DFT results

1. CaLu2O4 in Pnma, neutral O vacancy, O-rich: DFT-r2SCAN formation energy 7.01 eV
2. ScBO3 in C2/c: DFT-r2SCAN formation energy -3.25 eV/atom
3. wurtzite MgTe in P63mc, interstitial O: r2SCAN+rVV10 binding energy of one added O atom 1.41 eV, volume that one added O atom takes up 0.6 Å³, change of the cell's net moment with one O atom added 0.00 μB
4. NbRhSi (001) in Pnma: DFT-r2SCAN surface energy 2.91 J/m2
5. BaPb₁₅Se₁₆ in Im3̄m: r2SCAN+rVV10 volume 29.4 Å³/atom
6. Li₂Mg in C2/m: r2SCAN+rVV10 formation energy -0.03 eV/atom
7. Zn2SiS4 in I-42m: G0W0 with the Wannier-Mott model (from r2SCAN) (remark: with the binding by the Wannier-Mott model) energy of the lowest direct exciton by G0W0 and the Bethe-Salpeter equation 4.75 eV
8. MoCoB (001) in Pnma, NM calculation: DFT-r2SCAN work function 4.63 eV
9. BaMg₂(AsO₄)₂ in R3̄: DFT-r2SCAN density 4.55 g/cm³, energy above competing phases -21 meV/atom, cohesive energy 4.96 eV/atom
10. KPt5 in P6/mmm: DFT-r2SCAN net magnetic moment 0.00 μB/atom
11. CdGa₄As₄Se in R3m: DFT-r2SCAN formation energy -0.49 eV/atom
12. Ag₁₃Ga₅ in Pm: r2SCAN+rVV10 volume 16.5 Å³/atom
13. Hg₈Zn₃CoTe₁₂ (110) in P1: r2SCAN+rVV10 (remark: may be polar) surface energy 0.40 J/m2
14. Y2NiIr3 in R-3m, (0001) surface, no spin: DFT-r2SCAN surface energy 2.02 J/m2
15. Gd₅Ru₂O₁₂ (112̄) in C2/m: RPBE adsorption energy of H by RPBE -0.62 eV, adsorption energy of CH3 by RPBE 0.75 eV, adsorption energy of H less that of CH3 by RPBE -1.37 eV
16. Lu₂ZrO₅ in Cmcm: DFT-r2SCAN shear modulus 57 GPa, Young's modulus 154 GPa